First-principles data

formula & symmetry & functional & lowest zone-centre optic mode frequency (negative when imaginary) [1/cm] \\
\hline
MgGeN2 & R-3m & SevenNet-l3i5 (machine-learned potential) & 161.4 \\
TiIr$_2$W & #123 & PET-MAD-S 1.6 (machine-learned potential) & 85.78 \\